We ran PBE0-D3(BJ)//ωB97X-D3(BJ) on the reactant complex of the gas-phase reaction Ru(C2H5)Cp(CO) + Si(OH)2(OSiH3)2 → RuH(OSi(OH)(OSiH3)2)(C2H5)Cp(CO) (singlet; second reactant: a molecular model of a geminal silanol; surface modeled: silica) (remark: not checked against measurements) and found that its H − H(separated reactants) at 298 K is -42.9 kJ/mol.